Calculations on CsNa2TaS4 (I-42m) with r2SCAN yield a formation energy from the elements of -1.40 eV atom⁻¹.
Calculations on SrSO4 (I4_1/amd) with PBE yield a formation energy from the elements of -2.18 eV atom⁻¹. Experimentally, SrSO4 (Pnma) has a formation enthalpy of -1444.7 kJ/mol, or -2.4956 eV/atom (298 K).
With r2SCAN, we obtain for Ta2AsTe2 (R3m) a formation energy from the elements of -0.48 eV atom⁻¹.
With r2SCAN+U+rVV10, we obtain for ScCrF5 (P21/m) a formation energy from the elements of -3.56 eV atom⁻¹.